First-principles data

When La6P2Te3Se (C2/m, No. 12) is calculated with r²SCAN+rVV10, the average net Bader charge per La atom is 1.57 e, the average net Bader charge per P atom is -1.92 e, the average net Bader charge per Te atom is -1.35 e and the average net Bader charge per Se atom is -1.50 e.

When Ta14NbV (Cmmm, No. 65) is calculated with r2SCAN, the electric field gradient (EFG) Vzz at niobium nuclei is -1.36 ×10²¹ V/m², the Nb quadrupolar asymmetry parameter ηQ is 0.45, the unsigned quadrupole coupling constant (QCC) of Nb is 10.5 MHz and the highest NQR transition frequency for Nb is 1.72 MHz.

When Sr3LaY3Te8 (R-3m, No. 166) is calculated with r²SCAN+rVV10, the density of states at the Fermi energy is 0.32 per eV per atom.

When CaLa2NbO6 (R-3, No. 148) is calculated with r2SCAN, the conduction-band effective mass parallel to the ab plane is 5.4 mₑ and the electron effective mass along the c axis is 3.8 mₑ.

When Sc4MgPdZn2 (R-3m, No. 166) is calculated with r2SCAN, the Sc 3d PDOS per atom integrated over occupied states is 2.0, the EF-referenced center of mass of the occupied Sc 3d partial DOS is -1.56 eV, the Pd 4d PDOS per atom integrated over occupied states is 9.3, the EF-referenced center of mass of the occupied Pd 4d partial DOS is -3.72 eV, the Zn 3d PDOS per atom integrated over occupied states is 9.9 and the EF-referenced center of mass of the occupied Zn 3d partial DOS is -7.15 eV.

When BaVAsO6 (P312) is calculated with r2SCAN, the minimum arsenic–oxygen bond distance d_min is 1.84 angstrom, the minimum vanadium–oxygen bond distance d_min is 1.87 angstrom and the minimum barium–oxygen bond distance d_min is 2.69 angstrom.

When Sr2Au4GaAl3 (P-4m2) is calculated with r2SCAN, the computed energy gap is 0.00 eV.

We ran r2SCAN on NaPaTiO5 (C2/c, No. 15) and found that its ΔHf is -3.29 eV atom⁻¹.